DFT results

PBEsol run on V2MoB4 (Immm), Ga_B defect (9-fold site), 1 in 20 (remark: doubtful: it relaxed to a cell whose proportions differ from the given one's by over 8%) finished: substitution energy = 3.23 eV
BEEF-vdW run on RbTlBr3 (R-3), Sn substituting for Tl (site 1 of 2), 1 in 6 (remark: doubtful: it includes the strain energy of another functional's geometry) finished: substitution energy = -0.74 eV
rVV10 run on TaSnS4 (P21/m), sheet, 2 layers finished: D(E) averaged from about 0.2 eV below to about 0.2 eV above EF = 0.244 states/eV per atom
HSE12s run on Mg4Zr5 (I4/mmm) finished: calculated band gap = 0.00 eV
HSE06 run on Rh3Co7 (P-6m2), Zn_Co defect (site 3 of 4), 14.3% Zn (remark: doubtful: the run may have ended in a false, metastable or unconverged electronic or spin state) finished: D(E) averaged from about 0.4 eV below to about 0.4 eV above EF = 0.400 states/eV per atom, spin polarisation in the vicinity of the Fermi level = -30.26 %, total magnetic moment per cell = 13.58 μB, maximum local spin moment = 2.208 μB
SevenNet-0 (machine-learned potential) run on Ba2SrLaRuZnO8 (Amm2) (remark: doubtful: the cell and its end members may not have kept one structure) finished: formation energy referenced to the Amm2 phases of Sr3LaRuZnO8 and Ba3LaRuZnO8 = 17.24 meV atom⁻¹
r2SCAN run on Rb2AuBi (Cmcm), Mg_Au defect, 12.5% Mg finished: cell parameter a = 11.22 Å, lattice constant b = 8.201 Å, lattice parameter c = 6.961 Å, doped-site bond distance d_avg, averaged over the 2 nearest neighbours = 2.820 Å, ΔV_atom/V_atom = 0.654 %
sX-LDA run on AcTlSe2(11-20) slab (R-3m), 6.8 Å film finished: calculated band gap = 1.08 eV
PET-MAD-S 1.6 (machine-learned potential) run on Mg2ScAu4Al (R-3m), Au_Al (q = 0) defect, 32-atom cell, from the pure elements finished: E_form = 0.32 eV
LDA run on La3Mn2N5(100) slab (Immm), 5.4 Å film (remark: not the ground state; doubtful: it includes the strain energy of another functional's geometry) finished: surface energy = 2.06 J/m²
PET-MAD-S 1.6 (machine-learned potential) run on MgZrRh (Pnma) finished: lowest zone-center optical phonon frequency (negative if imaginary) = 71.14 cm^-1
PBEsol run on ScCoCuIn (F-43m), neutral Co-on-Sc antisite, 32-atom cell, from the pure elements (remark: doubtful) finished: E_form = 1.78 eV
r2SCAN run on SrCd2 (Imma), (110) surface, 6.4 Å film finished: vacuum work function = 2.95 eV
PBEsol run on MgRh2Si (Fm-3m), Si_Mg (q = 0) defect, 32-atom cell finished: D(E) averaged from about 0.4 eV below to about 0.4 eV above EF = 0.503 states/eV per atom
r2SCAN run on ordered Al0.75In0.25O (Amm2) finished: avg. distance from Al to its 4 NNs = 1.908 Å
r2SCAN run on Zr5C2N3(110) slab (I4/mmm), 6.9 Å film finished: mean nearest-neighbour distance = 2.245 Å, film thickness t from the outermost nuclear positions = 4.761 Å, minimum nearest-neighbour distance = 2.160 Å